Crystal, Method, Remark, Work function of the parted electrode [eV], Unrelaxed work of separation [J/m²]
a-HfO2/Ni3Fe interface, r2SCAN, a learned potential made the glass, 4.309, 2.046
crystalline ScZrN2 on amorphous HfO2 with 2 O/nm² between them, r2SCAN, a learned potential made the glass, 4.908, 4.515
a-HfO2/CaSi3 interface, r2SCAN, a learned potential made the glass, 2.722, 2.055
"a-ZrO2/largely disordered AuTi interface, interfacial oxygen 2 nm⁻²", r2SCAN, a learned potential made the glass, 4.138, 4.318